non-crystalline SiC hydrogenated to 42 at.% H (cell formula Si₄₀C₄₄H₆₀), reaction Si-C + HF → Si-F + H-C of one molecule with one Si-C bond, attack at Si in 4-fold C coordination, breaking a typical 1.92 Å bond to C, which has 2 H and 2 Si nearest neighbors and bond angles of 103°, 109° and 120° with that bond / PBE0-D3(BJ) on r²SCAN+rVV10 geometries (remark: the same calculation in r2SCAN+rVV10 missed its lab check on reaction energies; the glass is a bond-switching model) / energy of the product minus that of the free molecule plus the empty glass: -0.04 eV
TiC (space group Fm3̄m, No. 225), random substitution of carbon by hydrogen, 2.9 defects per 100 lattice sites, i.e. 6% of the C sublattice / DFT (PBEsol) / atomic RMSD from ideal lattice sites: 0.05 Å / largest principal strain against the perfect crystal at equal volume (in any cell, uncertain by up to 2 points): 0.1 %
180° domain wall on the (112̄0) plane in wurtzite CuBr, a-plane (armchair) inversion domain boundary, +3% basal-plane biaxial strain / r²SCAN+rVV10 / avg. Cu bond length, mid-domain: 2.458 Å / average copper bond length at the domain wall: 2.478 Å / mean Cu bond length at the transition state for domain-wall motion: 2.460 Å
gas-phase reaction MoO2Br2 + C6H5OH → MoO(OC6H5)(OH)Br2, second reactant: a molecular model of a phenolic hydroxyl; surface modeled: an oxidised carbon mask, or a resist / transition-state theory with Eckart tunneling on r²SCAN-D4//ωB97X-D3(BJ) (remark: not checked against measurements) / log10 k at 100 °C (high-pressure limit, k in cm³ molecule⁻¹ s⁻¹): -22.9 / log10 k at 200 °C (high-pressure limit, k in cm³ molecule⁻¹ s⁻¹): -21.5 / log10 k at 300 °C (high-pressure limit, k in cm³ molecule⁻¹ s⁻¹): -20.5 / log10 k at 400 °C (high-pressure limit, k in cm³ molecule⁻¹ s⁻¹): -19.8
HfCuSi₂ (space group P4/nmm, No. 129), r2SCAN-relaxed structure / DFT (r2SCAN) / areal ballistic conductance for transport normal to the (001) plane: 0.406 ×10¹⁵ S/m² / areal ballistic conductance for transport normal to the (100) plane: 0.564 ×10¹⁵ S/m² / areal ballistic conductance for transport normal to the (110) plane: 0.520 ×10¹⁵ S/m² / areal ballistic conductance for transport normal to the (101) plane: 0.553 ×10¹⁵ S/m² / areal ballistic conductance for transport normal to the (111) plane: 0.521 ×10¹⁵ S/m²
the gas-phase dissociative ionization e⁻ + TiMeF → TiMe + F⁺ + 2 e⁻ / r²SCAN-D4//ωB97X-D3(BJ) (remark: not checked against measurements) / reaction threshold energy from thermochemistry at 0 K: 23.92 eV
alpha-quartz SiO₂, complex formed by As incorporated on the Si sublattice and S incorporated on the O sublattice (As(Si)–S(O)), q = -1 / DFT (r2SCAN) / O Bader charge averaged over 2 atoms of the type with the lower signed value among 2 types 2.2 Å from the defect center: -1.48 e / q_Bader(O) for one atom 2.2 Å from the defect center (higher of 2 distinct values at this distance): -1.42 e / Bader effective charge of an individual Si atom at a distance of 2.7 Å from the defect center: 3.10 e / Bader effective charge of an individual Si atom at a distance of 3.1 Å from the defect center: 3.21 e / Bader effective charge of an individual Si atom at a distance of 3.3 Å from the defect center: 3.22 e / Bader effective charge of an individual O atom at a distance of 3.4 Å from the defect center: -1.61 e
SrPt₃Al₂ (space group P6/mmm, No. 191), (101̄1) single crystal, transport along [1̄21̄0], fully diffuse surface scattering (p = 0) / PBEsol + a Boltzmann size-effect model (remark: not checked against measurements; its bulk resistivity comes from a calculation that missed its lab check; the lattice has imaginary phonons at 295 K in one or more functionals) / line resistivity at 295 K (5 nm CD, aspect ratio 1): 73.9 μΩ cm / line resistivity at 295 K (10 nm CD, aspect ratio 1): 52.8 μΩ cm / line resistivity at 295 K (20 nm CD, aspect ratio 1): 40.7 μΩ cm
single iridium adatom on two pseudomorphic layers of Pt on Ir(111) / r²SCAN+rVV10 (remark: not checked against measurements; functionals disagree on its spin; the added element's arrangement is assumed) / activation energy for adatom hopping along the easiest direction: 0.184 eV
MgZn2-type KNa₂, r2SCAN-relaxed structure / LAK + Boltzmann transport with a constant relaxation time (remark: the same calculation in r2SCAN missed its lab check on Hall coefficients for a constant mean free path; a lower, magnetic state may exist) / low-field ordinary Hall constant at 295 K for a field applied along the a direction (positive if hole-like): -3.35 ×10⁻¹⁰ m³/C / ordinary Hall coefficient R0 in the low-field limit (T = 295 K, H ∥ c, negative for electrons): -2.22 ×10⁻¹⁰ m³/C / direction-averaged initial slope dρ_H/dB of the ordinary Hall resistivity at 295 K (negative if electron-like): -2.98 ×10⁻¹⁰ m³/C
wurtzite AlN (space group P6₃mc, No. 186), complex formed by Y incorporated on the Al sublattice and an Al-site vacancy (Y(Al)–V(Al)), total spin moment of 3 μB in the 0 charge state and 2 μB in the -1 charge state / r²SCAN + one-dimensional multiphonon theory with HSE06 coupling (remark: the spin is unsure; other routes probably dominate; depends on where the coupling is taken; such values missed their lab check badly, and real capture can be far faster) / direct non-radiative multiphonon capture cross-section for holes at 300 K, defect initially in charge state -1: 2.6e-16 cm²
a bilayer of H-WSTe (Te-W-S from the bottom) on WSe2 in AbA BaB stacking, sites lettered from the bottom, anions in capitals, strained to a common lattice / rev-vdW-DF2 in Quantum ESPRESSO on VASP's geometries (remark: not checked against measurements; a Janus layer's step is sensitive to this code's pseudopotentials) / Δφ (electrostatic potential in vacuum, above minus below): -1259.3 mV
gaseous ZnEt(OSiH3), name: ethyl(siloxo)zinc / PBE0-D3(BJ)//ωB97X-D3(BJ) (remark: not checked against measurements) / first vertical ionization energy: 9.70 eV / adiabatic IE: 9.29 eV / adiabatic electron affinity (AEA): 0.17 eV / VDE of the anion: 1.17 eV
P21/c HfO₂ with 6.25% of the cations replaced by Si, in-plane cell vectors of the polar phase's (111) plane scaled by -2% biaxial strain, own orientation of lowest energy, one special quasi-random Hf₃₀Si₂O₆₄ cell / HSE06 on r²SCAN+rVV10 geometries (remark: not checked against measurements; the monoclinic phase is strongly distorted) / HOMO energy relative to the polar Pca2_1 film, anion-aligned: -0.05 eV / ΔEC relative to the polar Pca21 film (aligned at the anions): -0.03 eV
bare Ru(0001) surface relative to amorphous Al₂O₃ with 7.2 OH nm⁻², initial uptake of trimethylaluminium with no inhibitor, p_precursor = 10 Pa / transition-state theory on rev-vdW-DF2//r²SCAN+rVV10 (no better than guessing on published processes) (remark: this method missed its lab check on sticking probabilities; first steps on ideal surfaces, not a film's selectivity; one patch of a glass that a learned potential made; the slab has a lower form; this approach missed its lab check on selectivity; uptake on Ru(0001) may be too high) / log10 of the uptake selectivity for Ru(0001) over Al₂O₃ (ratio of rates) at 150 °C: 0.0 / log10 of the uptake selectivity for Ru(0001) over Al₂O₃ (ratio of rates) at 250 °C: 0.0 / log10 of the uptake selectivity for Ru(0001) over Al₂O₃ (ratio of rates) at 350 °C: 0.0
MnCl₂(101̄4) slab, reaction Mn* + 2 Cl* + Hacac(g) → Mn vacancy + MnCl(acac)(g) + HCl(g) at a top Mn atom (originally bonded to 5 Cl), periodic surface cell, 1.58 nm² in area / ωB97M-V//r²SCAN+rVV10 (remark: r2SCAN+rVV10 missed its lab check on which materials etch) / net reaction energy per atom removed: 2.84 eV